{"formula": "Pt6Ni5Al", "sg": "C2/m, #12", "case": "(100) slab, 12.9 Å film", "xc": "r2SCAN", "average DOS within approximately ±0.2 eV of the Fermi level [states/eV per atom]": 0.823, "spin polarization near the Fermi level [%]": -53.25, "max. atomic spin moment ms [μ_B]": 0.984}
{"formula": "AgBiSb2Te4", "sg": "I4/mmm, #139", "xc": "BLYP", "calculated E_gap [eV]": 0.00}
{"formula": "L21 VNi2Al", "case": "(110) slab, 10.1 Å film", "xc": "HSE06", "average DOS within approximately ±0.2 eV of the Fermi level [states/eV per atom]": 0.429}
{"formula": "Pt2Pd3", "sg": "I4/mmm, #139", "case": "neutral Pd vacancy (V_Pd) (next to 4 Pd and 8 Pt), 25-atom cell, Pd-rich", "xc": "HSE06", "remark": "doubtful: it includes the strain energy of another functional's geometry", "ΔEf [eV]": 1.07}
{"formula": "LaSb2", "sg": "P21/c, #14", "case": "(010) slab, 10.9 Å film", "xc": "HISS", "E_vac − EF [eV]": 3.79}
{"formula": "ZrTi2TaGe2", "sg": "P4mm, #99", "case": "Hf on the Ti site (Hf_Ti), 1 in 8", "xc": "HSE06", "average DOS within approximately ±0.4 eV of the Fermi level [states/eV per atom]": 0.532}
{"formula": "SrZrPd2", "sg": "P4/mmm", "case": "(110) surface, 7.2 Å film", "xc": "PBEsol", "surface energy σ [J m⁻²]": 0.96}
{"formula": "PdPtSi4", "sg": "Fdd2", "xc": "LAK", "remark": "doubtful: it includes the strain energy of another functional's geometry", "enthalpy of formation [eV per atom]": -0.12}
{"formula": "Pb2MgF6", "sg": "Fmmm, #69", "xc": "HSE06", "V/N [Å^3/atom]": 13.7}
{"formula": "B2 MnPd", "sg": "Pm-3m", "case": "Ag substituting for Mn, 25% Ag", "xc": "PBEsol", "remark": "not the ground state", "average DOS within approximately ±0.4 eV of the Fermi level [states/eV per atom]": 0.417, "spin polarization near the Fermi level [%]": -29.77, "net spin magnetization integrated over the cell [μ_B]": 13.35, "max. atomic spin moment ms [μ_B]": 3.988}
{"formula": "vacancy-ordered double perovskite Cs2HfBr6", "sg": "Fm-3m", "case": "(111) surface, 6.2 Å film", "xc": "HSE06", "avg. NN distance rNN [Å]": 2.871, "film thickness (nucleus to nucleus) [Å]": 3.027, "min. internuclear distance [Å]": 2.621}
{"formula": "zinc-blende GaSb", "sg": "F-43m", "case": "Zr substituting for Ga, 1 in 16", "xc": "LDA", "remark": "doubtful: the moment doesn't fit the electron count, so bands are partly filled on this k-mesh", "net spin magnetization integrated over the cell [μ_B]": 0.774, "max. atomic spin moment ms [μ_B]": 0.325}